We ran LDA on r2SCAN+rVV10 geometries on a freestanding Hf₀.₅Zr₀.₅O₂ membrane with (011) faces and 8 cation layers, derived from the monoclinic P21/c polymorph (Hf and Zr in alternate planes, with 4 H2O taken up on each face per 38 Å² cell) (remark: not checked against measurements) and found that its energy relative to the bulk monoclinic (P21/c) phase and free H2O at 0 K is -295.3 meV per cation.
When a vacancy of O in InGaZnO4 (P2/m) (with its cations ordered, on the O site with 3 In + 1 Zn neighbours at a mean 2.12 Å, net spin 0 μB at charge +2 and 1 μB at charge +1, in a metastable form at charge +2) is calculated with r2SCAN meta-GGA (remark: one charge is never the lowest (negative U); from an extrapolated curve; such values missed their lab check), the relaxation energy (charge +1, from the geometry of charge +2) is 0.72 eV and the Huang Rhys factor (charge +1, from the geometry of charge +2) is 38.
When Rh(C₂H₄)Cl₂ on the Al/Rh-terminated (110) surface of RhAl is calculated with optB88-vdW//rev-vdW-DF2 (remark: the same calculation in rev-vdW-DF2 missed its lab check; some starts fell apart, so it may be short-lived), the formation energy (against Rh(s), CH4(g), HCl(g) and H2(g)) is -0.14 eV.
When the reaction Cl* + H* → HCl(g) (recombinative desorption) at neighbouring atoms of two dimers in one row (Si-Cl and Si-H) on otherwise H-covered Si0.5Ge0.5(001)-2×1, strained to the lattice of Si (−2.0%) (2.36 nm² cell) is calculated with RPBE//r2SCAN+rVV10 (remark: r2SCAN+rVV10 missed its lab check on barriers; a lower path may exist; one random arrangement of the alloy; the saddle may be that of another motion), the activation barrier is 2.67 eV, the reverse barrier (from the adsorbed products) is -0.16 eV and the overall barrier (largest rise from any state to a later one, desorption included) is 2.83 eV.
We ran HISS + transition-state theory with a kT/h prefactor on defect-free O site near the all-amorphous interface of Al₂O₃ on In₃GaZn₂O₈ (3.9 Å into the amorphous In3GaZn2O8 from interface 1, total charge +1, reaction: O-H → H on another O, sought towards the channel's middle) (remark: one path at one site in one model; may include a change elsewhere in the stack; more than one step, with one saddle converged; not checked against measurements) and found that its log10 of the zero-point-corrected forward rate per second (at 125 °C) is 5.8 and its log10 of the zero-point-corrected forward rate per second (at 400 °C) is 8.9.
We ran r2SCAN meta-GGA on an In atom (neighbours O at 2.10, 2.12, 2.14, 2.17 and 2.23 Å; nearest metal Ga at 3.15 Å; 2.13 Å from the defect) at an O vacancy (charge +1; the missing O was bonded to 1 In and 2 Ga; nearest metals Ga at 1.7 Å, In at 2.1 Å, Ga at 2.3 Å, Ga at 3.2 Å and Ga at 3.7 Å) in a-InGaZnO (In:Ga:Zn = 2:3:1) (remark: a learned potential made the glass; this form is never the stable one in HSE06) and found that its net s spin on the atom (in its PAW sphere) is 0.012 electrons, its net p spin on the atom (in its PAW sphere) is 0.014 electrons and its net d spin on the atom (in its PAW sphere) is 0.009 electrons.
We ran PBEsol on r2SCAN geometries on the coherent (111) twin boundary in Pd (Fm3̄m, cubic) (under 3% tensile strain along the plane's normal, counting the work against that constant stress) (remark: not checked against measurements) and found that its fault energy is 64.1 mJ/m².
When an O monovacancy (V_O) in theta-Al₂O₃ (in its lowest form at each charge) is calculated with HSE06 hybrid DFT (remark: not checked against measurements), the change in formation energy at a hydrostatic volume change of -1.5% (charge +2, Fermi level at the valence band top) is 31 meV, the change in formation energy at a hydrostatic volume change of +1.5% (charge +2, Fermi level at the valence band top) is -42 meV, the change in formation energy at -2% biaxial strain in the (001) plane (charge +2, Fermi level at the valence band top) is -195 meV, the change in formation energy at +2% biaxial strain in the (001) plane (charge +2, Fermi level at the valence band top) is 82 meV, the change in formation energy at -1% strain under uniaxial stress along [100] (charge +2, Fermi level at the valence band top) is -49 meV and the change in formation energy at +1% strain under uniaxial stress along [100] (charge +2, Fermi level at the valence band top) is 37 meV.
When CH₃C(CH₃)NH₂(ads) → CH₃C(CH₃)NH(ads) + H(ads) on the Rh(111) surface is calculated with harmonic transition-state theory on rev-vdW-DF2 (remark: this method missed its lab check on barriers), the log10 of the forward rate constant in s⁻¹ (200 °C) is 1.9, the log10 of the forward rate constant in s⁻¹ (300 °C) is 3.8, the log10 of the forward rate constant in s⁻¹ (400 °C) is 5.2 and the log10 of the backward rate constant in s⁻¹ (300 °C, per site at unit coverages) is 2.0.
We ran optB88-vdW//rev-vdW-DF2 on CH₃CH(CH₂)NC(CH₃)NCH(CH₃)CH₃ on the Co/Si-terminated (100) surface of CoSi (remark: the same calculation in rev-vdW-DF2 missed its lab check) and found that its formation energy (against CH4(g), NH3(g) and H2(g)) is 4.75 eV.
We ran ωB97M-V//ωB97X-D3(BJ) on gaseous SnCl3(NiPr2) (name: trichloro(diisopropylamido)tin) (remark: not checked against measurements; the ion is at best metastable) and found that its adiabatic ionization energy is 7.96 eV.
When the (42-61) twin boundary in WC-type MoP is calculated with r2SCAN meta-GGA (remark: not checked against measurements), the work of separation is 3.20 J/m².
When the reactant complex of the gas-phase ligand exchange SiHCl3 + Al(N(CH3)2)3 → SiHCl2N(CH3)2 + Al(N(CH3)2)2Cl (singlet) is calculated with ωB97X-D3(BJ), the entropy at 298 K and 1 bar relative to the separated reactants is -182.0 J/(mol K), the Si-Al distance (additional bond between the two reactants) is 2.71 Å, the Si-Al Mayer bond order (additional bond between the two reactants) is 0.18, the H-Al distance (additional bond between the two reactants) is 1.69 Å, the H-Al Mayer bond order (additional bond between the two reactants) is 0.51 and the total Hirshfeld charge on the first reactant's atoms is -0.14 e.
We ran r2SCAN+rVV10 on single Re atom on free-standing monolayer 1H-MoS₂ with a single Mo vacancy (remark: not checked against measurements; the atom falls into the opening, which then holds it; leaving the opening costs more) and found that its barrier to pass through the sheet from where it lands is 0.00 eV.
When inward migration of N at the RuAl(100) surface with Al termination (1.4 N atoms/nm², from its most stable site on the surface to that up to 2.15 Å deep) is calculated with RPBE + harmonic transition-state theory on rescaled rev-vdW-DF2 geometries and vibrations (remark: not checked against measurements), the log10 of the rate constant in s⁻¹ (200 °C) is -16.9, the log10 of the rate constant in s⁻¹ (300 °C) is -11.7 and the log10 of the rate constant in s⁻¹ (400 °C) is -8.1.
We ran PBEsol on r2SCAN geometries on a vacant ruthenium site at a basal (0001) fault of type I1 in Ru (P6₃/mmc, hexagonal) (remark: not checked against measurements; the reference site may not be converged) and found that its segregation energy (on the site nearest the fault plane, negative if bound) is -0.142 eV and its segregation energy (on the lowest site near the fault, negative if bound) is -0.158 eV.
When Al in an interstitial position (Alᵢ) in zinc-blende BP (F4̄3m, cubic) (charge +3, no free-carrier scattering, 1e20 defects/cm³) is calculated with r2SCAN + T-matrix and Boltzmann transport (remark: this method missed its lab check on dopants that give free carriers), the mean phonon-defect scattering rate (1.5 THz) is 0.044 ns⁻¹, the mean phonon-defect scattering rate (2 THz) is 0.14 ns⁻¹, the mean phonon-defect scattering rate (3 THz) is 0.84 ns⁻¹, the mean phonon-defect scattering rate (4 THz) is 3.4 ns⁻¹, the mean phonon-defect scattering rate (6 THz) is 36 ns⁻¹ and the mean phonon-defect scattering rate (8 THz) is 100 ns⁻¹.
We ran PBE0-D3(BJ) on r2SCAN+rVV10 geometries on the reaction Si-H + NH3 → Si-NH2 + H2 of one molecule with one Si-H bond in amorphous SiN:H containing 20 at.% hydrogen (modeled as Si₄₄N₆₂H₂₆) (at one 1.48 Å bond picked as typical, with the attacked Si bonded to H at 1.48, N at 1.71, N at 1.75 and N at 1.75 Å, and the leaving H to 1 Si) (remark: the glass is a bond-switching model; the highest of 2 saddles) and found that its calculated gap of the cell at Γ (at the transition state) is 5.24 eV.
When the etch step *ZnF2 + *O + HF(g) + H2O(g) → *ZnF2-F + *O-H + H2O(g) (HF splitting its H-F bond over ZnF2 and O, with H2O as the proton's relay) on fluorinated wurtzite ZnO(0001), with 5.6 bridging F per nm² (1.08 nm² cell) is calculated with r2SCAN+rVV10 (remark: not checked against measurements; a higher saddle may lie on the way; other bonds change too; the barrier may be largely the molecule's release from another site; the polar slab has an unscreened field), the overall barrier (largest rise from any state to a later one, desorption included) is 1.29 eV.
We ran r2SCAN+rVV10 on AsH₃ adsorbate on Si(111) with a complete Si–H termination layer (coverage 0.87 per nm², intact) and found that its net Bader charge on the adsorbate is 0.00 e and its vacuum level shift on adsorption is 0.02 eV.
When MoOCl4 adsorbed on a full inhibitor layer of acetylacetone (enol) (bound by Hacac → C5H7O2* + ½ H2; 2.7 per nm²) on W (110), bare (1.48 nm² cell) is calculated with transition-state theory on rev-vdW-DF2//r2SCAN+rVV10 (remark: not checked against measurements; each molecule is taken to wait as the bound ion; the adsorbed precursor is ionized, so this holds only at about one per cell; with estimated vibrations), the Arrhenius activation energy of molecular desorption (400 °C) is 1.28 eV, the log10 of the rate constant of molecular desorption in s⁻¹ (250 °C) is 4.2, the log10 of the rate constant of molecular desorption in s⁻¹ (400 °C) is 7.0 and the log10 of the rate constant of molecular desorption in s⁻¹ (550 °C) is 8.7.
When the Mo self-interstitial (Moᵢ) in Mo₃Si (Pm3̄n, cubic) is calculated with DFT (PBEsol) (remark: not checked against measurements; its lowest form is Mo on Si's site plus Si interstitial), the effective formation energy (stoichiometric crystal at 300 °C) is 7.55 eV.
When the reaction TiCpCl3* → Ti(cyclo[CCHCHCHCH])Cl3* + H* on Al-terminated Al3Ti(110) is calculated with harmonic transition-state theory on RPBE//rev-vdW-DF2, the log10 of the forward rate constant in s⁻¹ (200 °C) is -3.6, the log10 of the forward rate constant in s⁻¹ (300 °C) is -0.8, the log10 of the forward rate constant in s⁻¹ (400 °C) is 1.1, the log10 of the backward rate constant in s⁻¹ (300 °C, per site at unit coverages) is 2.3 and the log10 of the reaction probability per collision from the gas (300 °C) is -17.2.
We ran r2SCAN+rVV10 on the reaction Hf-O + HF → Hf-F + H-O of one molecule with one Hf-O bond in Hf₂Si₂O₅N₂ glass (at one 1.89 Å bond picked as typical, with the attacked Hf bonded to 3 O and 2 N, and the leaving O to 1 Si and 1 Hf at an angle of 157° to the bond) (remark: not checked against measurements; a learned potential made the glass; the search is unsure in glasses with a metal) and found that its energy of the molecule beside the bond before it reacts (relative to the free gas and the empty glass) is -0.62 eV.